Simulation summary

| Compound | System | Theory | Remark | Vertical ionization energy [eV] | Adiabatic ionisation energy [eV] | Vertical electron affinity [eV] | Adiabatic electron affinity E_ea [eV] | Vertical detachment energy (VDE) of the anion [eV] |
|---|---|---|---|---|---|---|---|---|
| gaseous HfCl3(Me-amd) | name: trichloro(N,N'-dimethylacetamidinato)hafnium | B2GP-PLYP-D3(BJ)//ωB97X-D3(BJ) | not checked against measurements | 8.74 | 8.36 | 0.01 | 0.52 | 1.63 |